crystal & system & functional & d_min(Ir_ads···H_surf), nonbonded [Å] & largest change in Ir-C bond length on adsorption [Å] \\
\hline
(1,3-cyclohexadiene)(methylcyclopentadienyl)iridium adsorbed on α-cristobalite SiO2(101) with 4.9 single silanols per nm² & associative (non-dissociative) adsorption at 0.61 nm⁻² & r2SCAN+rVV10 & 2.52 & 0.011 \\